Computed values

- tetragonal Rb2SeCl4IBr in I4mm: PET-OMat-S+D3(BJ) (machine-learned potential) ω_max(Γ) of the simulation cell 259.5 cm^-1